Crystal & Symmetry & Functional & Remark & ΔE$_{mix}$ vs. P63/mmc ThPt$_3$ and P63/mmc ThAl$_3$ [meV/atom] \\
\hline
PtAl$_2$Th & No. 63 & r2SCAN+SOC & doubtful: the cell and its end members may not have kept one structure & -227.6 \\